Computed values

At the DD-PBE0 on HSE06 geometries level, Ba on Hf's site next to Sn on Hf's site in monoclinic HfO2 (P21/c) (charge -1, spin 1/2, about C1 symmetry, nucleus: O with 1 O at 2.04 Å and 3 Hf at 2.11 to 2.23 Å, with the most spin) shows an a_iso(¹⁷O) of -74.1 MHz, an anisotropic part b of the ¹⁷O hyperfine interaction (A∥ = a_iso + 2b) of -88.5 MHz, a ¹⁷O NQCC of -7.52 MHz and an atomic spin population (Voronoi partitioning) of 0.534 electrons.
At the r2SCAN on HSE06 geometries level, Cr on Al's site in alpha-Al2O3 (R-3c) (charge -1, spin 2, about C1 symmetry, nucleus: O with 3 Al at 1.80 to 1.91 Å and 1 Cr at 2.02 Å, 2.02 Å from the atom with the most spin) (remark: in a test radical the isotropic part was over 25% off the all-electron value) shows an a_iso(¹⁷O) of -6.23 MHz and an anisotropic part b of the ¹⁷O hyperfine interaction (A∥ = a_iso + 2b) of -0.50 MHz.